crystal & symmetry & system & functional & remark & result \\
\hline
WMo3Te8 & Pm & +2% biaxial strain in the (001) plane, other dimensions held & LDA & - & electronic density of states near the Fermi level (within about 0.4 eV) 0.365 states/eV per atom \\
NbW$_{2}$MoSe$_{8}$ & No. 187 & in the NbW$_{2}$MoS$_{8}$ lattice & rVV10 & - & electronic density of states near the Fermi level (within about 0.4 eV) 0.236 states/eV per atom \\
Mn$_{2}$Rh$_{2}$SbBi$_{3}$ & No. 6 & - & RPBE & - & electronic density of states near the Fermi level (within about 0.4 eV) 0.514 states/eV per atom; largest local spin magnetic moment μ$_{spin}$ 3.748 Bohr magnetons \\
HfTa$_{3}$Nb$_{2}$N$_{6}$ & No. 156 & in the HfZr$_{3}$Nb$_{2}$N$_{6}$ lattice & r2SCAN+SOC & - & electronic density of states near the Fermi level (within about 0.4 eV) 0.409 states/eV per atom \\
ZrMoN$_{2}$ & No. 156 & sheared by +1.12% between the [0001] and [1$\bar{1}$00] axes & r²SCAN & - & electronic density of states near the Fermi level (within about 0.4 eV) 0.407 states/eV per atom; strain energy 0.927 meV per atom; τ 2.325 GPa \\
dititanium carbide (Ti$_{2}$C) & No. 227 & - & MS2 & - & electronic density of states near the Fermi level (within about 0.4 eV) 0.521 states/eV per atom \\
ZnBi & Pbca & +4.5% biaxial strain in the (001) plane, other dimensions held & r²SCAN & - & electronic density of states near the Fermi level (within about 0.4 eV) 0.127 states/eV per atom \\
TiVO$_{4}$ & No. 30 & -2.4% equibiaxial strain in (100) & GGA-PBE & - & electronic density of states near the Fermi level (within about 0.4 eV) 0.408 states/eV per atom; spin polarization near E$_{F}$ 97.38 %; largest local spin magnetic moment μ$_{spin}$ 1.080 Bohr magnetons \\
CoNi$_{4}$Si$_{10}$ & No. 166 & - & GGA-PBE & - & electronic density of states near the Fermi level (within about 0.4 eV) 0.241 states/eV per atom \\
Hf$_{5}$ZrN$_{6}$ & No. 10 & -1% equibiaxial strain in (001) & r²SCAN & - & electronic density of states near the Fermi level (within about 0.4 eV) 0.271 states/eV per atom; strain energy 3.929 meV per atom; average in-plane normal stress (+ tensile, − compressive) -5.114 GPa \\
klockmannite copper monoselenide & No. 194 & pressure: 3 GPa & GGA-PBEsol & - & electronic density of states near the Fermi level (within about 0.4 eV) 0.313 states/eV per atom \\
Hf$_{8}$C$_{3}$N$_{3}$ & No. 12 & - & r²SCAN & - & electronic density of states near the Fermi level (within about 0.4 eV) 0.424 states/eV per atom \\
Ru$_{2}$CoNiSi$_{8}$ & No. 10 & pressure: 6 GPa & r2SCAN+rVV10 & - & electronic density of states near the Fermi level (within about 0.4 eV) 0.347 states/eV per atom \\
Sn$_{2}$Ge$_{3}$Si$_{7}$ & No. 8 & - & LDA & - & electronic density of states near the Fermi level (within about 0.4 eV) 0.154 states/eV per atom \\
NbSn$_{3}$S$_{8}$ & No. 6 & - & rev-vdW-DF2 & doubtful & electronic density of states near the Fermi level (within about 0.4 eV) 0.179 states/eV per atom \\
NbSi$_{5}$C$_{3}$Ge$_{3}$ & No. 156 & +3.6% equibiaxial strain in (0001) & GGA-PBE & - & electronic density of states near the Fermi level (within about 0.4 eV) 0.275 states/eV per atom; strain energy 16.95 meV per atom; average in-plane normal stress (+ tensile, − compressive) 5.166 GPa \\